Computed values

According to r²SCAN, Be2CdSeTe3Zn(010) surface [Cm, monoclinic] (slab thickness = 4.1 Å) (remark: doubtful: it includes the strain energy of another functional's geometry) has a γ_surf of 0.26 J/m².

At the PBEsol level, Ag4Te3(10-11) surface [R-3m, rhombohedral] (slab thickness = 7.2 Å) shows a workfunction of 5.06 eV.